First-principles data

| Crystal | Case | Theory | Remark | Reaction energy of the ligand's uptake [eV] |
|---|---|---|---|---|
| fluorinated monoclinic ZrO2(-111), with 18.0 F per nm² | reaction Zr(CH3)2* + F* + CH4(g) → Zr(CH3)3* + HF(g) at a top Zr atom (originally bonded to already come out onto the surface, 6.4 Å from its site, and has 6 F), in a rebuilt form of the surface, 1.33 nm² cell | r2SCAN+rVV10 | not checked against measurements; includes a rearrangement of the surface; the surface has many rebuilt forms, and lower ones may exist; the surface is metastable, as it has a lower form | 2.73 |
| α-AlF3 (11-20) | reaction Al(hfac)* + F* + Hhfac(g) → Al(hfac)2* + HF(g) at a top Al atom (originally bonded to 5 F), 1.39 nm² surface cell | HSE06-D3(BJ)//r2SCAN+rVV10 | not checked against measurements; a state may be metastable | -0.39 |
| clean (0001)-oriented α-Al2O3 slab | reaction AlCl3* + CO(g) → AlCl3(CO)* at a top Al atom (originally bonded to 3 O), 1.37 nm² surface cell | HSE06-D3(BJ)//r2SCAN+rVV10 | not checked against measurements; a state may be metastable | 2.34 |
| (100) facet of HfF4 | reaction Hf* + F* + H2(g) → HfH* + HF(g) at a top Hf atom (originally bonded to 6 F), 1.52 nm² surface cell | rev-vdW-DF2//r2SCAN+rVV10 | not checked against measurements | 2.19 |
| fluorinated β-Ga2O3(010), with 11.6 F per nm² | reaction Ga(CO)* + CO(g) → Ga(CO)2* at a top Ga atom (originally bonded to 3 F and 2 O), 1.37 nm² cell | RPBE//r2SCAN+rVV10 | not checked against measurements; a state may be metastable; the surface is metastable, as it has a lower form | 0.86 |
| am-HfO2 with 6.7 F per nm² of surface | reaction Hf(CH3)* + F* + CH4(g) → Hf(CH3)2* + HF(g) at a top Hf atom (originally bonded to 5 F and 1 O), 1.19 nm² surface cell | HSE06-D3(BJ)//r2SCAN+rVV10 | not checked against measurements; a state may be metastable; one patch of a glass that a learned potential made; the surface is metastable, as it has a lower form | 2.57 |
| (10-14) facet of MgCl2 | reaction Mg(OCH3)* + Cl* + CH3OH(g) → Mg(OCH3)2* + HCl(g) at a top Mg atom (originally bonded to 5 Cl), 1.56 nm² surface cell | RPBE//r2SCAN+rVV10 | not checked against measurements | 0.55 |
| (01-12) facet of InF3 | reaction In* + F* + H2(g) → InH* + HF(g) at a top In atom (originally bonded to 6 F), 1.17 nm² surface cell | HSE06-D3(BJ)//r2SCAN+rVV10 | not checked against measurements; a state may be metastable | 1.08 |